Calculated properties

| Compound | Symmetry | Method | Remark | Result |
|---|---|---|---|---|
| Ag2CoCr2S6 | C2/m | r2SCAN | - | Fermi-level DOS projected onto Ag 4d orbitals (per eV per Ag atom) 0.007; Fermi-level DOS projected onto Co 3d orbitals (per eV per Co atom) 0.027; Fermi-level DOS projected onto Cr 3d orbitals (per eV per Cr atom) 0.10; Fermi-level DOS projected onto S 3p orbitals (per eV per S atom) 0.076 |
| monoclinic CaAc2NpO6 | P2_1/c, no. 14 | r2SCAN+U | - | magnetisation μ_0M 0.21 T |
| orthorhombic CaSe2O5 (calcium pyroselenite) | Pbca, no. 61 | r2SCAN | - | pressure coefficient of the band gap dE_g/dP -63.4 meV/GPa; calculated band gap volume deformation potential 2.06 eV; calculated derivative of the smallest direct gap with respect to ln V 2.03 eV; bulk modulus 32.4 GPa |
| orthorhombic CaFeB14 | Imma, no. 74 | r2SCAN | - | Fe 3d electron count per atom (filled states) 6.6; occupied Fe 3d band centre relative to the VBM -2.80 eV; B 2p electron count per atom (filled states) 2.5; occupied B 2p band centre relative to the VBM -5.68 eV |
| rhombohedral Pt3Ge4 | R-3m, no. 166 | r2SCAN | - | volume per atom 17.6 A^3/atom |
| rock-salt EuSe | Fm-3m | r2SCAN+rVV10 | - | mean Bader basin volume V_Bader of Eu 20.5 Å3; mean Bader basin volume V_Bader of Se 35.6 Å3 |
| monoclinic SrIrF6·2H2O | P2_1/c, no. 14 | r2SCAN | - | F 2p electron count per atom (filled states) 5.6; occupied F 2p band centre relative to the VBM -4.57 eV |
| hexagonal Y3NiGa5 | P-62m, no. 189 | r2SCAN | metallic, and in good metals electrons carry most of the heat | ratio of bulk to shear moduli (K/G) 1.40; speed of longitudinal sound waves 5.22 km s⁻¹; S-wave velocity V_S 3.16 km s⁻¹; mean sound velocity v_m 3.49 km s⁻¹; characteristic Debye temperature Θ 389 K; lower limit of lattice thermal conductivity 0.90 W/(m·K) |
| orthorhombic CaMgPdGa2 | Imm2, no. 44 | r2SCAN | - | interband imaginary permittivity ε″ at 3 eV 9.2; interband imaginary permittivity ε″ at 5 eV 4.5 |
| monoclinic Ag2Zn(CO3)2 | C2/m, no. 12 | r2SCAN | - | pressure coefficient of the band gap dE_g/dP 24.4 meV/GPa; calculated band gap volume deformation potential -1.90 eV; calculated derivative of the smallest direct gap with respect to ln V -4.82 eV; bulk modulus 77.8 GPa |
| C13H4F5N | P-1 | r2SCAN+rVV10 | - | average electron effective mass 4.00 m_0 |
| cubic Ca3Cu6Si2 | Im-3m, no. 229 | r2SCAN | - | volume per atom 16.6 A^3/atom |